DFT results

formula	case	method	remark	result	measured
α-cristobalite silica	-	PBE	-	lowest zone-center optical phonon frequency (negative if imaginary) 61.41 cm^-1	-
gamma-indium monoselenide	-3% uniaxial strain along [0001]	LDA	doubtful: the gap is so narrow that the bands may be crossed or inverted	calculated E_gap 0.09 eV	unstrained InSe (rhombohedral, R3m): band gap 1.32 eV (indirect)